When the first intermediate in the aqueous cleavage of the Ta-O bond of TaO(OH)2-OTaO(OH)2 (a cluster model of Ta2O5) by H3PO4 (4 further explicit waters, etchant at 1 mol/L, a path on which the metal first binds the new group; at this point: with the bond whole and a new group other than water on the metal) is calculated with ωB97M-V/SMD//B3LYP-D4, the Wiberg index of the scissile Ta–O bond to the leaving group is 1.1, the IAO-derived charge of the tantalum center is 1.98 e and the IAO charge on the leaving O is -0.77 e.